Calculated properties

CoSi₂ (cobalt silicide) (Fm3̄m), fluorite structure, equibiaxial tensile strain in the (100) plane, relaxed along the plane normal
functional: r²SCAN
remark: past the first instability in r2SCAN
strain normal to the plane (at 26% biaxial strain): -12.0 %
strain normal to the plane (at 28% biaxial strain): -12.5 %
strain normal to the plane (at 30% biaxial strain): -12.9 %